Calculated properties

Q: What does DFT-r2SCAN give for ZrTa<sub>2</sub>Pd<sub>9</sub> intermetallic in I4/mmm, no. 139?
A: The density of electronic states at ε<sub>F</sub> is 0.31 per eV per atom.

Q: What does DFT-r2SCAN give for LaPdCuGa<sub>2</sub> intermetallic in P4/nmm, no. 129?
A: The absorptive part of the interband relative permittivity at 0.5 eV is 71, the absorptive part of the interband relative permittivity at 0.75 eV is 43, the absorptive part of the interband relative permittivity at 1 eV is 31, the absorptive part of the interband relative permittivity at 1.25 eV is 26, the absorptive part of the interband relative permittivity at 1.5 eV is 21 and the absorptive part of the interband relative permittivity at 2 eV is 13.

Task: estimate the DFT-HSE06 result for PuSeF in P2<sub>1</sub>/m, no. 11.
Answer: calculated lowest direct bandgap 1.93 eV

Task: estimate the r2SCAN+SOC result for BaHgGeS<sub>4</sub> in Ama2, no. 40.
Answer: spin splitting ΔE<sub>VB</sub> 0.00 meV, spin splitting of the conduction band 0.00 meV and conduction-band spin-splitting constant α 0.07 eV Å

Q: What does DFT-r2SCAN give for TlCuCrS<sub>3</sub> (thallium copper chromium sulfide) in P2<sub>1</sub>/m, no. 11?
A: The calculated band gap is 0.0 eV.

Q: What does DFT-r2SCAN give for WMo<sub>2</sub> intermetallic in Cmmm, no. 65?
A: The mean interband ε″ (800–2500 nm) is 27.

Q: What does DFT-r2SCAN give for Ca<sub>3</sub>AuZn<sub>8</sub> intermetallic in R3m, no. 160?
A: The cell volume per atom is 18 Å³/atom.

Task: estimate the DFT-r2SCAN result for Sr<sub>2</sub>PdZn<sub>3</sub> intermetallic in Pmm2, no. 25.
Answer: formation enthalpy -0.4 eV per atom

Q: What does DFT-r2SCAN give for Sc<sub>2</sub>WB<sub>6</sub> (scandium tungsten boride) in P6/mmm, no. 191?
A: The spectral reflectance R(λ) at 450 nm is 47 %, the spectral reflectance R(λ) at 550 nm is 51 %, the spectral reflectance R(λ) at 633 nm is 55 % and the spectral reflectance R(λ) at 650 nm is 55 %.

Task: estimate the r2SCAN+rVV10 result for H<sub>2</sub>Te in P2<sub>1</sub>/m, no. 11.
Answer: spectral reflectance R(λ) at 450 nm 41 %, spectral reflectance R(λ) at 550 nm 46 %, spectral reflectance R(λ) at 633 nm 64 % and spectral reflectance R(λ) at 650 nm 64 %

Q: What does DFT-r2SCAN give for ZnRhF<sub>6</sub> (zinc rhodium fluoride) in R-3, no. 148?
A: The EFG tensor eigenvalue V<sub>zz</sub> for F is 18.2 ×10²¹ V/m² and the η of the EFG at F is 0.12.

Task: estimate the DFT-r2SCAN result for Sr<sub>2</sub>Au<sub>3</sub>Al<sub>4</sub>Sn intermetallic in P-4m2, no. 115.
Answer: width of the photon-energy range with hyperbolic dispersion 0.00 eV and mean interband ε″ (800–2500 nm) 34

Task: estimate the r2SCAN+rVV10 result for C<sub>15</sub>H<sub>8</sub>OCl<sub>4</sub> in P1, no. 1.
Answer: hole effective mass at 11° from [1−10] 4.2 m0 and hole effective mass at 21° from [110] 6.2 m0

Q: What does r2SCAN shifted to the HSE06 gap give for Cs<sub>4</sub>Mg<sub>3</sub>H<sub>10</sub> (cesium magnesium hydride) in Cmce, no. 64?
A: The a-axis refractive index at 589 nm is 1.83, the refractive index for 589 nm light polarised parallel to the b-axis is 1.82 and the refractive index for 589 nm light polarised parallel to the c-axis is 1.82.

Q: What does DFT-r2SCAN give for NaBiCu<sub>2</sub>F<sub>8</sub> (sodium bismuth copper fluoride) in I422, no. 97?
A: The net magnetic moment μ is 0.0 Bohr magnetons per atom.

Q: What does r2SCAN shifted to the HSE06 gap give for Cs<sub>2</sub>RbHgH<sub>5</sub> (cesium rubidium mercury hydride) in I4/mcm, no. 140?
A: The long-wavelength limit of the optical refractive index n<sub>∞</sub> is 1.79, the clamped-ion dielectric permittivity ε(∞) is 3.20, the n(589 nm) is 1.85, the optical anisotropy Δn in the long-wavelength limit is 0.020, the refractive-index anisotropy at 589 nm is 0.025 and the Abbe value is 19.

Task: estimate the r2SCAN+U result for Ce<sub>2</sub>(SeO<sub>3</sub>)<sub>3</sub> in Pnma, no. 62.
Answer: minimum Se–O interatomic distance 1.69 Å and minimum Ce–O interatomic distance 2.46 Å

Q: What does r2SCAN+rVV10 give for ordered Ta<sub>0.25</sub>Nb<sub>0.75</sub>Se<sub>2</sub> in Pm, no. 6?
A: The valence band DOS mass is 6.4 m0, the effective valence band density of states (300 K) is 4.1e+20 per cm³ and the energy offset ΔE to the next same-spin valence band is 0.01 eV.

Q: What does DFT-r2SCAN give for NiCu<sub>3</sub> intermetallic in P2/m, no. 10?
A: The worst-axis ρ<sub>0λ</sub> is 8.71 ×10⁻¹⁶ Ω m².

Q: What does r2SCAN+rVV10 shifted to the HSE06 gap give for C12H22Se2Si2 in P-1?
A: The E<sub>onset</sub> (direct absorption, α = 1/μm) is 4.64 eV, the calculated blueshift of the absorption onset from the bandgap is 0.13 eV, the E<sub>onset</sub> (direct absorption, α = 10/μm) is 5.18 eV, the direct contribution to the absorption coefficient at 589 nm is 0.00 per μm and the theoretical maximum power conversion efficiency of a 0.5 μm thick solar cell from direct absorption is 0.0 %.

Task: estimate the DFT-r2SCAN result for Sc<sub>6</sub>TeSe<sub>5</sub> in C2/m, no. 12.
Answer: elastic shear modulus 40.4 GPa, modulus of elasticity in tension 104 GPa, Poisson's ratio σ 0.29, calculated density 5.16 g/cc, bulk modulus −V(∂P/∂V) 81.0 GPa and universal anisotropy factor A<sub>U</sub> 2.0

Q: What does DFT-r2SCAN give for KAgPd<sub>2</sub>F<sub>8</sub> (potassium silver palladium fluoride) in P2/m, no. 10?
A: The ΔE<sub>hull</sub> is 64 meV atom⁻¹, the cohesion energy is 3.28 eV per atom and the calculated density is 4.55 g/cc.

Q: What does DFT-r2SCAN give for NiGa<sub>4</sub>Al intermetallic in I4/mcm, no. 140?
A: The average QTAIM atomic volume of Ni is 16.1 Å³, the average QTAIM atomic volume of Ga is 17.0 Å³ and the average QTAIM atomic volume of Al is 9.1 Å³.

Q: What does DFT-r2SCAN give for NH<sub>4</sub>CsCl<sub>2</sub> in I4<sub>1</sub>/amd, no. 141?
A: The mean Bader effective charge Q<sub>B</sub> of Cs is 0.86 e, the mean Bader effective charge Q<sub>B</sub> of N is -1.13 e, the mean Bader effective charge Q<sub>B</sub> of H is 0.49 e and the mean Bader effective charge Q<sub>B</sub> of Cl is -0.84 e.